First-principles data

RPBE+D4 run on bulk diffusion of C in Mo (remark: the same calculation in r2SCAN missed its lab check) finished: energy difference between substitutional C and the most stable state of C there = 1.55 eV, relative energy of interstitial C, referenced to the most stable C state there = 0.00 eV
RPBE run on C in fcc Ir: grain-boundary diffusion, Σ9 (221)[1-10] symmetric tilt (remark: the same calculation in r2SCAN missed its lab check) finished: energy difference between substitutional C and the most stable state of C there = 1.51 eV, relative energy of interstitial C, referenced to the most stable C state there = 0.00 eV
RPBE run on bulk diffusion of C in W (remark: the same calculation in r2SCAN missed its lab check) finished: energy difference between substitutional C and the most stable state of C there = 1.24 eV, relative energy of interstitial C, referenced to the most stable C state there = 0.00 eV